r2SCAN run on LaPdAl2Ge (I4mm) finished: unscreened free-electron (Drude) plasma energy = 3.73 eV, lowest bare plasma energy over all polarisations = 3.35 eV, lowest plasmon energy = 14.27 eV, solar absorptance of an opaque sample = 45 %, daylight transmittance of a 10 nm film = 20 %, hyperbolic bandwidth = 0.00 eV